Computed values

Q: What does r²SCAN give for In at the Ti position (In(Ti)) in tetragonal Rb₂Cu₂TiS₄ (P4₂/mcm) (1/4 substitution) (remark: doubtful)?
A: The total magnetic moment per cell is 0.985 Bohr magnetons.

Task: estimate the r²SCAN result for a neutral Co vacancy (V(Co)) (site 2 of 3) in tetragonal La₂Co₃RuGe₄ (P4̄m2) (cell size N_atoms = 30) (remark: doubtful).
Answer: total magnetic moment per cell 3.28 Bohr magnetons

Q: What does r2SCAN+D3(BJ) give for In at the Ta position (In(Ta)) in monoclinic Ba₂LaTaO₆ (C2/m) (1/4 substitution)?
A: The total magnetic moment per cell is 2 Bohr magnetons and the largest local spin magnetic moment μ_spin is 0.248 Bohr magnetons.

Q: What does r²SCAN give for a neutral In vacancy (site 2 of 3) in In6AlSb7 (Imm2) (28-atom cell) (remark: doubtful: the moment doesn't fit the electron count, so bands are partly filled on this k-mesh)?
A: The total magnetic moment per cell is 0.729 Bohr magnetons and the largest local spin magnetic moment μ_spin is 0.152 Bohr magnetons.

Q: What does r²SCAN give for S at the O position (S(O)) (site 3 of 4) in triclinic K₆CuSi₂O₈ (P1̄) (doped with 6.25% sulfur)?
A: The total magnetic moment per cell is 2 Bohr magnetons and the largest local spin magnetic moment μ_spin is 0.606 Bohr magnetons.

Task: estimate the SCAN+rVV10 result for Mn at the Mo position (Mn(Mo)) (next to 8 Mo) in cubic ordered W₀.₂₅Mo₀.₇₅ (Fm3̄m) (1/24 substitution) (remark: doubtful: the moment doesn't fit the electron count, so bands are partly filled on this k-mesh).
Answer: total magnetic moment per cell 3.223 Bohr magnetons and largest local spin magnetic moment μ_spin 3.433 Bohr magnetons

Task: estimate the r2SCAN+rVV10 result for a neutral P vacancy (V(P)) in monoclinic CrPO₅ (Cc) (cell size N_atoms = 28).
Answer: total magnetic moment per cell 1 Bohr magnetons and largest local spin magnetic moment μ_spin 0.354 Bohr magnetons

Task: estimate the GGA-PBEsol result for a neutral Sr vacancy (V(Sr)) in cubic NaSr₄B₃N₆ (Im3̄m) (cell size N_atoms = 28) (remark: doubtful: the moment doesn't fit the electron count, so bands are partly filled on this k-mesh).
Answer: total magnetic moment per cell 1.777 Bohr magnetons and largest local spin magnetic moment μ_spin 0.092 Bohr magnetons

Q: What does GGA-PBEsol give for Ta at the Hf position (Ta(Hf)) in rhombohedral GeHfO₃ (R3m) (1/9 substitution)?
A: The total magnetic moment per cell is 1 Bohr magnetons and the largest local spin magnetic moment μ_spin is 0.300 Bohr magnetons.

Task: estimate the r²SCAN result for a neutral As vacancy (V(As)) (site 1 of 3) in rhombohedral In₂Al₅P₄As₃ (R3m) (cell size N_atoms = 42) (remark: doubtful).
Answer: total magnetic moment per cell 1 Bohr magnetons

Task: estimate the GGA-PBEsol result for Hg substituting for Al in ScAlTa2O8 (P2/m) (1 in 4).
Answer: total magnetic moment per cell 1 Bohr magnetons and largest local spin magnetic moment μ_spin 0.216 Bohr magnetons

Q: What does r2SCAN+D3(BJ) give for a neutral K vacancy (V(K)) (11-fold site) in orthorhombic K₇NbAs₄ (Pmn2₁) (cell size N_atoms = 24)?
A: The total magnetic moment per cell is 1 Bohr magnetons and the largest local spin magnetic moment μ_spin is 0.108 Bohr magnetons.